{"formula": "50HfO2·50SrO glass", "xc": "r²SCAN", "remark": "a learned potential made the glass", "static dielectric constant": 14.8}